First-principles data

According to DFT (LDA), a Sb substitutional on As (site 1 of 2) in Ga<sub>3</sub>NPAs (Cm) (1 of 6 replaced) (remark: doubtful: it includes the strain energy of another functional's geometry) has a substitutional energy of 1.0 eV.
At the SevenNet-0 (machine-learned potential) level, a Na substitutional on Zn in kesterite SnZnCu<sub>2</sub>S<sub>4</sub> (1 of 4 replaced) shows a substitutional energy of 0.1 eV.